Computed values

With r2SCAN+rVV10, we obtain for a zinc-for-ruthenium substitution (Zn_Ru) in NbRu2Al in Fm-3m (substituted fraction x = 1/16) a density of states within about 0.4 eV of the Fermi level of 0.157 states/eV per atom. With r²SCAN, we obtain for a neutral zinc-site vacancy (V_Zn) in Cd3ZnO4 in Cmmm (32-atom supercell, elemental reference states) a defect formation energy of 4.54 eV. With HSE12s, we obtain for the Sr6GeN2(010) surface in C2/m (10.5 Å thick layer) a density of states within about 0.2 eV of the Fermi level of 0.463 states/eV per atom. Calculations on the Na4LiI5(100) surface in Immm (6.7 Å thick layer) with HSE yield a surface energy of 0.22 J/m². With r²SCAN, we obtain for Gd2Mo3O12 in P-42_1m a largest spin moment on one atom of 6.751 μB. With vdW-DF-cx, we obtain for Rh substituting for Cr in C11b Cr2Al in I4/mmm (1 in 18) (remark: doubtful: it includes the strain energy of another functional's geometry) a substitution energy of -0.96 eV. With HSE, we obtain for KLiTlSb in R3m a lattice constant a of 4.733 Å, a lattice constant c of 20.38 Å, a density of 4.691 g/cm³, a mean distance to the nearest neighbour of 3.083 Å and a shortest distance between two atoms of 2.734 Å. With HSEsol, we obtain for the LaGa3(100) surface in C2/m (10.9 Å thick layer) a work function of 3.74 eV. Calculations on a silver-for-lead substitution (Ag_Pb) in SrYPb6 in Fm-3m (substituted fraction x = 1/24) with optB88-vdW (remark: doubtful: it includes the strain energy of another functional's geometry) yield a substitution energy of 0.30 eV. Calculations on a neutral Cu-on-Pd antisite (site 2 of 2) in Pd3Cu3Sn2 in Pmm2 (32-atom cell) with HSE12s yield a density of states within about 0.4 eV of the Fermi level of 0.270 states/eV per atom. Calculations on a neutral selenium-site vacancy (V_Se) (site 3 of 5) in SnPt2SSe5 in P3m1 (36-site supercell) with rVV10 yield a density of states within about 0.4 eV of the Fermi level of 0.213 states/eV per atom. Calculations on the Pt5Al(110) surface in P4/mmm (7.9 Å thick layer) with mBEEF (remark: doubtful) yield a density of states within about 0.2 eV of the Fermi level of 0.914 states/eV per atom.